Heusler Fe₂TiAl was studied in r2SCAN meta-GGA, where its magnetic moment per atom equals 0.24 Bohr magnetons per atom. When Fe2TiAl (phase not stated) is measured, the saturation moment per atom is 0.0275 μB (4.2 K).
Within r2SCAN meta-GGA, C₂N₂ (ethanedinitrile) (Pbca) is found to have a magnetic moment per atom of 0.00 Bohr magnetons per atom.
CaCe₂N₃ (C2/m) was studied in r2SCAN meta-GGA, where its magnetic moment per atom equals 0.16 Bohr magnetons per atom.
Within r²SCANh, AgCdAlTe₃ (Cc) is found to have a magnetic moment per atom of 0.00 Bohr magnetons per atom.
K₂PdF₅ (P4/mmm) was studied in r2SCAN meta-GGA, where its magnetic moment per atom equals 0.00 Bohr magnetons per atom.
Within r2SCAN meta-GGA, ZnScGaO₄ (P4₁22) is found to have a magnetic moment per atom of 0.00 Bohr magnetons per atom.
cubic double perovskite Sr₂AlSbO₆ was studied in r2SCAN meta-GGA, where its magnetic moment per atom equals 0.00 Bohr magnetons per atom.
YbF₂ (ytterbium difluoride) (P4₂/mnm) was studied in r2SCAN meta-GGA, where its magnetic moment per atom equals 0.00 Bohr magnetons per atom.
TaTe₃ (Cmcm) was studied in optB86b-vdW, where its magnetic moment per atom equals 0.00 Bohr magnetons per atom.
Within DFT (PBEsol), Ti5CuGa3 (P63/mcm) is found to have a magnetic moment per atom of 0.00 Bohr magnetons per atom.
Within r²SCAN+rVV10, GdAuTe₂ (P4̄2₁m) (remark: the magnetic order is undecided) is found to have a magnetic moment per atom of 0.00 Bohr magnetons per atom.
Y₂CuSn₆ (Cmmm) was studied in r2SCAN meta-GGA, where its magnetic moment per atom equals 0.00 Bohr magnetons per atom.
Ag2HgGeSe4 (I-4) was studied in r2SCAN meta-GGA, where its magnetic moment per atom equals 0.00 Bohr magnetons per atom.
Within r²SCAN+U, BaCuInF₇ (P2₁/c) (remark: the magnetic order is undecided) is found to have a magnetic moment per atom of 0.10 Bohr magnetons per atom.
Within HSE06 hybrid DFT, ordered ZnTe₀.₂₅Se₀.₇₅ (R3m) is found to have a magnetic moment per atom of 0.00 Bohr magnetons per atom.
Within r²SCAN+rVV10, Hg2SnGeAs4 (I-4) is found to have a magnetic moment per atom of 0.00 Bohr magnetons per atom.